ruthenium (space group P6$_{3}$/mmc), atomic Si adsorbate on the (0001)-oriented surface, unreconstructed, with the B step (close-packed, with a triangular microfacet), on the vicinal (01-19) surface with terraces 10.5 Å wide on average, between A and B steps in turn, one Si per 8.1 Å of step, with Si at the step, in an hcp hollow, bonded to 1 Ru of the step's edge and 2 Ru of the terrace
functional: PBEsol
remark: not checked against measurements; on a coarse k-mesh; may be a saddle
energy above the most favorable binding site at the step: 0.99 eV